Computed values

Ti2Ta2Ru2Co3Ni3 (space group R3m), 2 + 2 superlattice
functional: DFT (PBEsol)
average volume per atom: 13 Å³/atom